Calculated properties

the gas-phase reaction HfCl3(NSi2H6) → HfCl3 + NSi2H6, NSi2H6: disilylamido | PBE0-D3(BJ) (remark: not checked against measurements) | bond dissociation enthalpy at 298 K 467.9 kJ/mol | reaction entropy change at 298 K, 1 bar 191 J/(mol K)
gas-phase reaction GeMe(OMe)3 → Ge(OMe)3 + Me | ωB97M(2)//PBE0-D3(BJ) | bond dissociation enthalpy at 298 K 345.4 kJ/mol
the gas-phase reaction SiF4(SMe2) → SiF4 + Me2S | CCSD(T)//PBE0-D3(BJ) (remark: not checked against measurements; a ligand is only loosely held) | bond dissociation enthalpy at 298 K 10.7 kJ/mol
the gas-phase reaction Ga(OtBu) → Ga + OtBu | CCSD(T)//PBE0-D3(BJ) (remark: not checked against measurements) | bond dissociation enthalpy at 298 K 409.6 kJ/mol
gas-phase reaction GaH3(py) → GaH3 + pyridine, py: pyridine | CCSD(T)//PBE0-D3(BJ) | bond dissociation enthalpy at 298 K 97.0 kJ/mol
gas-phase reaction MoF3(OH)2 → MoF3(OH) + OH | r2SCAN-D4//PBE0-D3(BJ) (remark: not checked against measurements) | bond dissociation enthalpy at 298 K 360.0 kJ/mol
gas-phase reaction Si(OMe)3(Me-amd) → Si(OMe)2(Me-amd) + OMe, Me-amd: N,N'-dimethylacetamidinato | r2SCAN-D4//PBE0-D3(BJ) (remark: not checked against measurements) | bond dissociation enthalpy at 298 K 429.7 kJ/mol
the gas-phase reaction W(CO)5(CNMe) → W(CO)5 + CNMe, CNMe: methyl isocyanide | CCSD(T)//PBE0-D3(BJ) | bond dissociation enthalpy at 298 K 205.6 kJ/mol
the gas-phase reaction SrH2 → SrH + H | CCSD(T)//PBE0-D3(BJ) (remark: not checked against measurements) | bond dissociation enthalpy at 298 K 236.1 kJ/mol
the gas-phase reaction Sb(CF3)3 → Sb(CF3)2 + CF3 | CCSD(T)//PBE0-D3(BJ) | bond dissociation enthalpy at 298 K 226.0 kJ/mol
gas-phase reaction SbI2 → SbI + I | ωB97M(2)//PBE0-D3(BJ) | bond dissociation enthalpy at 298 K 198.6 kJ/mol
gas-phase reaction ZrEt(NMe2)3 → Zr(NMe2)3 + Et | r2SCAN-D4//PBE0-D3(BJ) (remark: not checked against measurements) | bond dissociation enthalpy at 298 K 257.2 kJ/mol
gas-phase reaction PH2(OiPr) → PH2 + OiPr | r2SCAN-D4//PBE0-D3(BJ) (remark: not checked against measurements) | bond dissociation enthalpy at 298 K 306.3 kJ/mol
gas-phase reaction Ni(C2Me2)(CO)3 → Ni(CO)3 + butyne, C2Me2: 2-butyne, butyne: 2-butyne | CCSD(T)//PBE0-D3(BJ) | bond dissociation enthalpy at 298 K 75.8 kJ/mol
gas-phase reaction Ti(NEtMe)(OMe)3 → Ti(NEtMe)(OMe)2 + OMe | CCSD(T)//PBE0-D3(BJ) (remark: not checked against measurements) | bond dissociation enthalpy at 298 K 408.1 kJ/mol
gas-phase reaction COF2 → COF + F | PBE0-D3(BJ) | bond dissociation enthalpy at 298 K 503.3 kJ/mol | reaction entropy change at 298 K, 1 bar 149 J/(mol K)
gas-phase reaction GaMe3(PH3) → GaMe3 + PH3 | CCSD(T)//PBE0-D3(BJ) | bond dissociation enthalpy at 298 K 29.0 kJ/mol
gas-phase reaction SiF3(acac) → SiF3 + acac, acac: acetylacetonato | ωB97M-V//PBE0-D3(BJ) (remark: not checked against measurements) | bond dissociation enthalpy at 298 K 470.5 kJ/mol | Gibbs energy change on reaction at 298 K and 1 bar 407 kJ/mol | Gibbs energy change on reaction at 500 K and 1 bar 364 kJ/mol | Gibbs energy change on reaction at 700 K and 1 bar 320 kJ/mol
gas-phase reaction Cu(nacnac)(CO) → Cu(nacnac) + CO, nacnac: N,N'-dimethyl-2,4-pentanediiminato | CCSD(T)//PBE0-D3(BJ) | bond dissociation enthalpy at 298 K 126.0 kJ/mol
the gas-phase reaction AlMe2Cl(NMe3) → AlMe2Cl + NMe3 | CCSD(T)//PBE0-D3(BJ) | bond dissociation enthalpy at 298 K 138.2 kJ/mol
gas-phase reaction Cr(C2H4)(CO)5 → Cr(C2H4)(CO)4 + CO | ωB97M-V//PBE0-D3(BJ) (remark: this method missed its lab check) | bond dissociation enthalpy at 298 K 129.6 kJ/mol | Gibbs energy change on reaction at 298 K and 1 bar 81 kJ/mol | Gibbs energy change on reaction at 500 K and 1 bar 47 kJ/mol | Gibbs energy change on reaction at 700 K and 1 bar 13 kJ/mol
gas-phase reaction Pt(mmp)2 → Pt(mmp) + mmp, mmp: 1-methoxy-2-methyl-2-propoxo | r2SCAN-D4//PBE0-D3(BJ) (remark: not checked against measurements) | bond dissociation enthalpy at 298 K 388.4 kJ/mol
gas-phase reaction IrCl(cod) → Ir(cod) + Cl, cod: 1,5-cyclooctadiene | PBE0-D3(BJ) (remark: not checked against measurements) | bond dissociation enthalpy at 298 K 451.2 kJ/mol | reaction entropy change at 298 K, 1 bar 134 J/(mol K)
gas-phase reaction Ta(iBu)Cl4 → TaCl4 + iBu | ωB97M(2)//PBE0-D3(BJ) | bond dissociation enthalpy at 298 K 226.1 kJ/mol
the gas-phase reaction ZnCl(OH) → Zn(OH) + Cl | CCSD(T)//PBE0-D3(BJ) | bond dissociation enthalpy at 298 K 439.7 kJ/mol
the gas-phase reaction BMeF2 → BMeF + F | PBE0-D3(BJ) (remark: not checked against measurements) | bond dissociation enthalpy at 298 K 699.9 kJ/mol | reaction entropy change at 298 K, 1 bar 144 J/(mol K)
gas-phase reaction LaCp2(NCO) → LaCp2 + NCO | ωB97M-V//PBE0-D3(BJ) (remark: not checked against measurements) | bond dissociation enthalpy at 298 K 519.4 kJ/mol | Gibbs energy change on reaction at 298 K and 1 bar 480 kJ/mol | Gibbs energy change on reaction at 500 K and 1 bar 450 kJ/mol | Gibbs energy change on reaction at 700 K and 1 bar 420 kJ/mol
gas-phase reaction WBr6 → WBr5 + Br | PBE0-D3(BJ) (remark: spin-orbit coupling is treated only roughly) | bond dissociation enthalpy at 298 K 137.0 kJ/mol | reaction entropy change at 298 K, 1 bar 154 J/(mol K)
gas-phase reaction Nb(tBu)Cl4 → NbCl4 + tBu | PBE0-D3(BJ) (remark: not checked against measurements) | bond dissociation enthalpy at 298 K 107.7 kJ/mol | reaction entropy change at 298 K, 1 bar 199 J/(mol K)
the gas-phase reaction GeH3Br → GeH3 + Br | ωB97M(2)//PBE0-D3(BJ) | bond dissociation enthalpy at 298 K 344.1 kJ/mol
the gas-phase reaction AlCl(OiPr)2 → AlCl(OiPr) + OiPr | PBE0-D3(BJ) (remark: not checked against measurements) | bond dissociation enthalpy at 298 K 452.4 kJ/mol | reaction entropy change at 298 K, 1 bar 195 J/(mol K)
gas-phase reaction SiCl3(hfac) → SiCl3 + hfac, hfac: hexafluoroacetylacetonato | PBE0-D3(BJ) (remark: not checked against measurements) | bond dissociation enthalpy at 298 K 386.8 kJ/mol | reaction entropy change at 298 K, 1 bar 206 J/(mol K)